Calculated properties

[PBE] Cr3TiSi4 in R3: computed bandgap energy = 0.00 eV
[HSE06@PBE] orthorhombic ordered Zn₀.₇₅Hg₀.₂₅S₀.₅Se₀.₅ in No. 25, fixed Cd₃HgS₂Se₂ cell: computed minimum direct energy gap = 0.957 eV